DFT results

With DFT-PBE, we obtain for In$_{4}$SeS$_{3}$ (#6) a calculated largest gap near E$_{F}$ of 1.291 eV and a calculated HOMO-LUMO energy gap ΔE$_{HL}$ of 1.291 eV. Calculations on HfZrTa$_{2}$Nb$_{2}$V$_{2}$C$_{8}$ (#160) with SevenNet-0 (machine-learned potential) yield a ΔE$_{f}$ of -0.63 eV atom⁻¹.